First-principles data

## gaseous SiFBr3⁻, doublet, anion of: tribromofluorosilane
ωB97X-D3(BJ) results
widest angle at silicon between Si–Br and Si–F bonds: 102 °